First-principles data

Formula & Space group & System & Functional & Result \\
\hline
orthorhombic AuPt$_{3}$B$_{4}$ & C222 & - & r²SCAN & cell volume per atom 14 Å^3/atom \\
RuRh2Pd & R-3m & (11-20) surface, 4.0 Å film & HSE12 & electronic density of states near the Fermi level (within about 0.2 eV) 0.560 states/eV per atom \\